DFT results

r2SCAN meta-GGA predicts that the (110) surface of Ni5As (space group C2/m) (12.2 Å film) has a work function of 4.95 eV. r2SCAN meta-GGA predicts that substitutional Ru on the Al site in 2H delafossite CuAlO$_2$ (25% Ru doping) has a cell spin magnetic moment of 1 μB and a highest spin magnetic moment among all atomic sites of 0.816 μB. HISS predicts that Ag1 Cl1 (11$\bar{2}$0) (space group R3m) (thickness t = 8.4 Å) has a calculated band gap of 3.73 eV. In the lab, bulk Ag1 Cl1 (Fm-3m) shows a band gap of 3.25 eV. r2SCAN meta-GGA predicts that Cd1 Hg2 S3 (1 0 0) (space group I$\bar{4}$m2) (thickness t = 4.1 Å) has an IP of 5.87 eV. DFT (PBEsol) gives a neutral Ge-on-C antisite defect in C2 Ge3 Si3 Sn2 (space group C2) (30 atoms per supercell) a calculated highest occupied to lowest unoccupied eigenvalue gap of 0.017 eV. HSE06 hybrid DFT predicts that ordered InAs$_{0.4}$Sb$_{0.6}$ (0 1 0) (space group Cm) (thickness t = 9.0 Å) (remark: doubtful: it includes the strain energy of another functional's geometry) has a surface formation energy of 0.43 J m⁻². PET-OMat-S (machine-learned potential) predicts that InAlGa2As2Sb2 (space group Cm) has a polycrystalline P-wave velocity of 4.162 km s⁻¹, a v$_t$ (polycrystal) of 2.376 km s⁻¹ and a Debye temperature from elastic wave velocities of 258.1 K. r2SCAN+D3(BJ) predicts that Se5 Sn1 (space group C2/m) has a calculated widest DOS gap near the Fermi level E$_F$ of 0.520 eV and a calculated highest occupied to lowest unoccupied eigenvalue gap of 0.520 eV. r2SCAN+rVV10 gives substitutional Ni on the Si site (next to 6 Hf and 2 Si) in Hf1 Si2 (space group C2/c) (1 in every 20 substituted) a substitution energy E$_{sub}$ of -0.19 eV. DFT-LDA predicts that Co1 Pt2 Zr1 (space group I4/mmm) has a calculated band gap of 0.00 eV. r2SCAN meta-GGA gives Mg2 Pd3 Sb1 (11$\bar{2}$0) (space group P$\bar{3}$m1) (thickness t = 6.8 Å) a work function of 4.36 eV. TM predicts that Ba4 Bi3 O12 Sc1 (space group Im$\bar{3}$m) has a DOS within ~0.4 eV of E$_F$ of 0.155 states/eV per atom. r2SCAN meta-GGA gives Cd4 S1 Se1 Te3 Zn1 (space group Cm) an average electron effective mass of 0.10 mₑ. optB86b-vdW predicts that ordered W$_{0.5}$Mo$_{0.5}$Si (1 1 0) (space group P4mm) (thickness t = 13.4 Å) has a work function of 4.65 eV. HSE06 hybrid DFT predicts that Al2 Mo1 O6 (0 0 1) (space group P4$_2$/mnm) (thickness t = 8.6 Å) has a calculated lowest direct band-gap energy E$_{dir}$ of 3.030 eV. sX-LDA predicts that Ag1 I2 Tl1 (1 0 0) (space group I4/mcm) (thickness t = 12.3 Å) has a calculated lowest direct band-gap energy E$_{dir}$ of 2.077 eV. AM05 predicts that substitutional Bi on the Si site in Pb1 Pt5 Si1 (space group P4/mmm) (1 in every 4 substituted) has a DOS within ~0.4 eV of E$_F$ of 0.270 states/eV per atom. r2SCAN meta-GGA predicts that Rb2BaCd2Se2S2 (space group Cm) has a formation energy per atom of -1.36 eV atom⁻¹. rMS-RPBEl predicts that a 2D slab of Ge1 Nb1 Te4 has a DOS within ~0.4 eV of E$_F$ of 0.362 states/eV per atom. MACE-MPA-0 (machine-learned potential) gives Ir1 O4 Ta1 (1 0 0) (space group C2/m) (thickness t = 17.8 Å) a surface formation energy of 1.24 J m⁻². HSE06 hybrid DFT predicts that La1 Ni4 Zn2 (1 0 1) (space group I4/mmm) (thickness t = 11.7 Å) has a DOS within ~0.2 eV of E$_F$ of 0.335 states/eV per atom. r2SCAN meta-GGA gives Ta4GaTe4S4 (space group F-43m) a lattice parameter a of 10.89 Å, a ρ$_{calc}$ of 7.359 g/cm³, an average nearest-neighbor distance of 2.472 Å and a mean nearest-neighbour distance of Te of 2.560 Å. PET-OMAD-S (machine-learned potential) predicts that Rb2CdCl2Br2 (space group I4/mmm) has a G$_{Hill}$ of 7.33 GPa, a VRH Young's modulus of 19.50 GPa, an elastic stiffness coefficient c$_{11}$ of 39.19 GPa, an elastic stiffness coefficient c$_{12}$ of 8.64 GPa, an elastic stiffness coefficient c$_{13}$ of 10.84 GPa and an elastic stiffness coefficient c$_{33}$ of 32.95 GPa. vdW-DF-cx predicts that substitutional Ni on the Pd site (next to 6 In and 3 U) in In1 Pd1 U1 (space group P$\bar{6}$2m) (16.7% Ni doping) has a DOS within ~0.4 eV of E$_F$ of 2.199 states/eV per atom, a spin polarisation of the electronic states near the Fermi level of 72.19 %, a cell spin magnetic moment of 13.63 μB and a highest spin magnetic moment among all atomic sites of 2.133 μB.